MgCdZn4O6 (space group P3m1)
functional: CHGNet 0.3.0 (machine-learned potential)
elastic stiffness coefficient c44: 26.47 GPa
VRH Poisson's ratio: 0.371
vL (polycrystal): 5.281 km s⁻¹
isotropic aggregate VS: 2.390 km s⁻¹
elastic-constant Debye temperature TD: 340.3 K

NbWCo4 (space group P-6m2)
functional: r²SCAN
atomic volume: 12.1 Å³ per atom

2H-WSSe (space group P63mc), (0001) biaxial strain, ε = +1%
functional: GFN1-xTB (tight binding)
average electron effective mass: 0.70 m0

Ga5NSb4 (space group P4/mmm)
functional: PET-OMAD-S (machine-learned potential)
lowest zone-center optical phonon frequency (negative if imaginary): -194.1 cm-1